| crystal | symmetry | system | theory | remark | result |
|---|---|---|---|---|---|
| HfTiMo2W2O18 | I4mm | - | DFT-r2SCAN | - | crystallographic density Dx 5.090 g/cm^3; mean NN distance 1.851 angstrom; average distance from Ti to its 5 nearest neighbors 1.860 angstrom; average distance from Hf to its 5 nearest neighbors 2.031 angstrom |
| hafnium tin sulfide HfSnS4 | No. 12 | neutral Hf vacancy, 36-atom simulation cell, with respect to the elemental phases | HSE06+D3(BJ) | doubtful: it includes the strain energy of another functional's geometry | ΔEf 7.70 eV |